Computed values

HSE run on bixbyite In2O3 (Ia-3), Cd on In's site, charge 0, spin 1/2, on the In site with 6 O at a mean 2.19 Å, about C2 symmetry finished: net spin magnetization summed over all Cd sites = 0.09 electrons, net spin magnetization summed over all In sites = -0.03 electrons, net spin magnetization summed over all O sites = 0.94 electrons
PBEsol on HSE06 geometries run on zinc blende Si0.5Ge0.5, substitutional Cd impurity at the Si site, ordered alloy phase, net charge -1, electron spin 1/2, defect symmetry ≈ Cs (remark: sensitive to the k-mesh) finished: net spin magnetization summed over all Cd sites = 0.08 electrons, net spin magnetization summed over all Ge sites = 0.57 electrons, net spin magnetization summed over all Si sites = 0.35 electrons